## bilayer of H-WSTe (Te-W-S from the bottom) on WSe2 midway between AbA BaB and AbA CbC stacking, site letters run upward, cations lowercase and anions uppercase, layers constrained to equal in-plane lattice constants
r2SCAN+rVV10 results
remark: not checked against measurements
energy relative to AbA BaB stacking: 29.28 meV per unit cell
interlayer spacing between the facing atomic planes: 3.617 Å
electrostatic potential step (vacuum above minus below): -1378.1 mV

## single-layer MoSe2 capped with one WSSe layer (S-W-Se, Se outermost) in AbA-CbC stacking order, site letters run upward, cations lowercase and anions uppercase, layers constrained to equal in-plane lattice constants
optB86b-vdW results
remark: not checked against measurements; sensitive to the choice of valence shells
energy relative to AbA BaB stacking: 16.81 meV per unit cell
interlayer spacing between the facing atomic planes: 3.174 Å

## bilayer of WSSe (S-W-Se from the bottom) on WSSe (Se-W-S from the bottom) in AbA AcA stacking, atomic planes listed from the bottom, A/B/C for anions and a/b/c for cations
rev-vdW-DF2 results
remark: not checked against measurements; sensitive to the choice of valence shells
energy relative to AbA BaB stacking: 70.61 meV per unit cell
interlayer spacing between the facing atomic planes: 3.600 Å

## bilayer of WSSe (S-W-Se from the bottom) on WSe2 in AbA AcA stacking, site letters run upward, cations lowercase and anions uppercase, layers constrained to equal in-plane lattice constants
HSE06-D3(BJ) on r2SCAN+rVV10 geometries results
remark: not checked against measurements; sensitive to the layer spacing, which this method didn't relax
energy relative to AbA BaB stacking: 132.86 meV per unit cell

## a bilayer of MoSSe (Se-Mo-S from the bottom) on MoSe2 midway between AbA BaB and AbA CbC stacking, sites lettered from the bottom, anions in capitals, strained to a common lattice
RPA@PBEsol on r2SCAN+rVV10 geometries results
remark: not checked against measurements; sensitive to the layer spacing, which this method didn't relax
energy relative to AbA BaB stacking: 24.71 meV per unit cell

## H-MoSTe/WSe2 van der Waals bilayer with AbA CbC stacking (Janus monolayer on top, ordered S-Mo-Te upward), site letters run upward, cations lowercase and anions uppercase, layers constrained to equal in-plane lattice constants
optB86b-vdW results
remark: not checked against measurements; sensitive to the choice of valence shells
energy relative to AbA BaB stacking: 9.74 meV per unit cell
interlayer spacing between the facing atomic planes: 3.089 Å

## antiparallel bilayer of WS2 midway between AbA BaB and AbA CbC stacking, atomic planes listed from the bottom, A/B/C for anions and a/b/c for cations
optB86b-vdW results
remark: not checked against measurements; sensitive to the choice of valence shells
energy relative to AbA BaB stacking: 20.71 meV per unit cell
interlayer spacing between the facing atomic planes: 3.204 Å

## antiparallel bilayer of MoSe2 midway between AbA BaB and AbA CbC stacking, atomic planes listed from the bottom, A/B/C for anions and a/b/c for cations
HSE06-D3(BJ) on r2SCAN+rVV10 geometries results
remark: not checked against measurements; sensitive to the layer spacing, which this method didn't relax
energy relative to AbA BaB stacking: 38.97 meV per unit cell